Compound	Space group	System	Functional	Remark	Result
Co2NiPt	I4/mmm	-	LDA (VWN)	-	density of states within about 0.2 eV of the Fermi level 1.157 states/eV per atom; mean Fermi velocity 2.957 10⁵ m/s; spin polarisation near the Fermi level -65.89 %; largest spin moment on one atom 1.713 μB
rock salt lanthanum monotelluride	Fm-3m	under biaxial strain of +1.5% in the (110) plane, other dimensions fixed	r²SCAN+rVV10	-	density of states within about 0.2 eV of the Fermi level 0.709 states/eV per atom; mean Fermi velocity 6.369 10⁵ m/s
TiWAl₂	Pmmm	-	PBE+SOC	-	density of states within about 0.2 eV of the Fermi level 0.527 states/eV per atom; mean Fermi velocity 3.945 10⁵ m/s
Mg2Pb	Fm-3m	+1.5% uniaxial strain along [001]	WC+SOC	-	density of states within about 0.2 eV of the Fermi level 0.148 states/eV per atom
AgCuAl6	P-6m2	at 2.5 GPa	WC	-	density of states within about 0.2 eV of the Fermi level 0.411 states/eV per atom
heazlewoodite (nickel subsulfide)	-	ε_biax = +1.5% in the (0001) plane	PBE	-	density of states within about 0.2 eV of the Fermi level 0.433 states/eV per atom; energy relative to the unstrained cell 4.964 meV/atom; mean in-plane stress, positive in tension 3.778 GPa
WVC₂	Pmm2	under biaxial strain of -2.25% in the (100) plane, other dimensions fixed	vdW-DF-C09	-	density of states within about 0.2 eV of the Fermi level 0.674 states/eV per atom; mean Fermi velocity 3.277 10⁵ m/s; energy relative to the unstrained cell 24.97 meV/atom; mean in-plane stress, positive in tension -19.77 GPa
Ni₃CuAl₄	P4/mmm	+3% [001] uniaxial strain	LDA	-	density of states within about 0.2 eV of the Fermi level 0.315 states/eV per atom
MoRh	R-3m	-	WC	-	density of states within about 0.2 eV of the Fermi level 0.893 states/eV per atom; mean Fermi velocity 6.065 10⁵ m/s
MnPtNi₆	Fm-3m	+2.25% strain along [001], no Poisson relaxation	PBEsol	-	density of states within about 0.2 eV of the Fermi level 1.229 states/eV per atom; largest spin moment on one atom 3.476 μB; energy relative to the unstrained cell 5.097 meV/atom; uniaxial stress, positive in tension 6.433 GPa
TiAl2	Cmmm	+2% uniaxial strain along [010]	PBE	-	density of states within about 0.2 eV of the Fermi level 0.449 states/eV per atom; energy relative to the unstrained cell 3.393 meV/atom; uniaxial stress, positive in tension 3.532 GPa
AuBNCl	P3m1	-	r²SCAN	doubtful	density of states within about 0.2 eV of the Fermi level 0.279 states/eV per atom
Ni4AgCuSn2	P4/mmm	-	revTPSS	-	density of states within about 0.2 eV of the Fermi level 0.560 states/eV per atom
MnIrGa2	P4/mmm	+1% uniaxial strain along [100]	PBEsol	-	density of states within about 0.2 eV of the Fermi level 0.395 states/eV per atom; mean Fermi velocity 5.497 10⁵ m/s; spin polarisation near the Fermi level -11.69 %; largest spin moment on one atom 2.399 μB; energy relative to the unstrained cell 0.840 meV/atom; uniaxial stress, positive in tension 1.915 GPa
PdNiAgIn₂	P3m1	ε_biax = +0.75% in the (0001) plane	PBEsol	-	density of states within about 0.2 eV of the Fermi level 0.516 states/eV per atom; energy relative to the unstrained cell 1.234 meV/atom; mean in-plane stress, positive in tension 1.591 GPa
HfTe2	P-3m1	-3% uniaxial strain along [1-100]	r²SCAN+rVV10	-	density of states within about 0.2 eV of the Fermi level 0.184 states/eV per atom; mean Fermi velocity 4.447 10⁵ m/s; energy relative to the unstrained cell 7.116 meV/atom; uniaxial stress, positive in tension -2.459 GPa